Crystal	System	Method	Remark	E$_t$ − E$_v$ (+1/0), Al$_{0.25}$Ga$_{0.75}$N [eV]
Ga_Si near the Si$_3$N$_4$/Al$_{0.25}$Ga$_{0.75}$N heterointerface on the polar faces	amorphous Si$_3$N$_4$ on Al$_{0.25}$Ga$_{0.75}$N(0001) (metal polarity), interface 1, 5.6 Å into the Si$_3$N$_4$, N coordination 4	DFT-r2SCAN	one site in one model; the glass itself may hold the carrier; includes a wider rearrangement of the stack; involves a charge at which the stack's own anions bond to each other; the same calculation in HSE06 missed its lab check	0.83